Computed values

compound, symmetry, functional, modulus of rigidity (G) [GPa], E-modulus [GPa]
ordered Hf₀.₂₅Ti₀.₇₅N, "Pm3̄m, no. 221", r2SCAN, 190, 468
YCuPb, "P6₃mc, no. 186", r2SCAN, 51, 125
Sc₄V₂₃PdGe₂₄, "C2, no. 5", r2SCAN, 100, 242
Th2Ag, I4/mcm, r2SCAN+rVV10, 28, 75
Sr7MgRu8F48, P1, r2SCAN, 19, 47
MnCoB₃, "Cmcm, no. 63", r2SCAN, 165, 404
NbCoRu, "Imma, no. 74", r2SCAN, 81, 218
YMoC₂, "Pnma, no. 62", r2SCAN+rVV10, 115, 291
Mg₃Te₂Se, "Cc, no. 9", r2SCAN, 15, 40
Nb₂OF₅, "I4/mmm, no. 139", r2SCAN, 39, 106
BaMnF₅, "P2₁2₁2₁, no. 19", r2SCAN+rVV10, 24, 62
Nb₅Ge₄, "Pnma, no. 62", r2SCAN, 73, 192